Calculated properties

At the hybrid DFT (HSE06) level, the Cs2GeSe4 (1 1 0) surface (No. 12) (Cs termination above Se, from the bulk band edges) shows an electron affinity χ of 2.20 eV. At the r²SCAN+rVV10 level, the Rb2SnTe5 (1 1 0) surface (No. 140) (half a layer of Rb termination above Te, from the bulk band edges) shows an electron affinity χ of 2.48 eV. At the DFT (r2SCAN) level, the CaCuAs (10-11) surface (No. 194) (half a layer of Ca termination above Cu, from the bulk band edges) shows an electron affinity χ of 2.19 eV. At the r²SCAN+rVV10 level, the (0001) surface of Cs3Zr7BCl20 (R-3c) (ending in 5 Cl (out of ZrCl12) over 3 Zr, Cs3BCl6, Cl, 3 Zr and ZrCl12, from the bulk band edges) shows an electron affinity χ of 4.10 eV. At the r²SCAN+U level, the (0 0 1) surface of Ni3Mo2O8(SeO3) (No. 2) (O termination above 2 O, from the bulk band edges) shows an electron affinity χ of 4.58 eV. At the r²SCAN+U level, the perovskite Mn2CrSbO6 (1 0 1) surface (O termination above O and O, from the bulk band edges) shows an electron affinity χ of 3.63 eV. According to r²SCAN+rVV10, the SrIn2Se4 (0 1 0) surface (No. 70) (half a layer of Sr termination above Se, In2Se2, Se and Sr, from the bulk band edges) has an electron affinity χ of 2.53 eV. According to hybrid DFT (HSE06), the (100) surface of Bi7O5F11 (C2) (ending in F over BiF, from the bulk band edges) has an electron affinity χ of 2.36 eV. At the hybrid DFT (HSE06) level, the PdGeSeS2 (0 0 1) surface (No. 12) (S termination above Ge, from the bulk band edges) shows an electron affinity χ of 4.52 eV. At the hybrid DFT (HSE06) level, the (100) surface of SiSe2 (P21/c) (ending in 2 Se over Si, from the bulk band edges) shows an electron affinity χ of 3.19 eV. According to DFT (r2SCAN), the (0 0 1) surface of TeO2 (tellurium(IV) oxide) (No. 5) (half a layer of O termination above O and Te, from the bulk band edges) has an electron affinity χ of 2.32 eV. At the hybrid DFT (HSE06) level, the ordered In0.75Al1.25O3 (1 1 0) surface (No. 230) (half a layer of Al termination above O, from the bulk band edges) shows an electron affinity χ of 4.15 eV. At the DFT (r2SCAN) level, the zircon-type bismuth vanadium tetraoxide (1 1 0) surface (2 O termination above BiV, from the bulk band edges) shows an electron affinity χ of 4.97 eV. At the hybrid DFT (HSE06) level, the CdBeS2 (0 0 1) surface (No. 122) (Be (out of CdBe) termination above 2 S, from the bulk band edges) shows an electron affinity χ of 3.15 eV. At the hybrid DFT (HSE06) level, the BaSr3Ti4O12 (1 0 0) surface (No. 107) (half a layer of Ti4O8 termination above BaSr3O4, from the bulk band edges) shows an electron affinity χ of 3.15 eV. At the hybrid DFT (HSE06) level, the (001) surface of Sb8Se9S3 (P-1) (ending in 2 Se over 2 Sb and Se, from the bulk band edges) shows an electron affinity χ of 4.06 eV. According to r²SCAN+rVV10, the (001) surface of NH4AlF4 (P42/mbc) (ending in half a plane of H over half a plane of N, half a plane of H and F, from the bulk band edges) has an electron affinity χ of -1.49 eV. According to hybrid DFT (HSE06), the Ba3SrMo4O16 (0 0 1) surface (No. 1) (Sr termination above O, from the bulk band edges) has an electron affinity χ of 1.56 eV. At the DFT (r2SCAN) level, the tetragonal lanthanum oxide fluoride (1 0 0) surface (half a layer of LaOF termination above LaOF, from the bulk band edges) shows an electron affinity χ of 0.27 eV. At the hybrid DFT (HSE06) level, the (2 1 0) surface of HfOS (hafnium oxysulfide) (No. 198) (O termination above OS, from the bulk band edges) shows an electron affinity χ of 3.27 eV. According to hybrid DFT (HSE06), the (1 1 0) surface of FeB2 (iron diboride) (No. 62) (B termination above FeB, from the bulk band edges) has an electron affinity χ of 3.92 eV. At the DFT (r2SCAN) level, the AgMn(PO4)2 (0 0 1) surface (No. 12) (half a layer of Ag termination above O, from the bulk band edges) shows an electron affinity χ of 6.06 eV. According to r²SCAN+U, the Ni3Se4O10Cl2 (1 1 -1) surface (No. 12) (Cl termination above Ni, from the bulk band edges) has an electron affinity χ of 3.39 eV. According to DFT (r2SCAN), the (0 1 0) surface of CaTa2O6 (calcium metatantalate) (No. 12) (CaTa2O6 termination above CaTa2O6, from the bulk band edges) has an electron affinity χ of 2.35 eV.